Calculated properties

[PET-OMAD-S (machine-learned potential)] Zr4Pt4SiGe3 (Pm): frequency of the lowest Γ-point optical mode (negative values denote imaginary frequencies) = 72.87 cm-1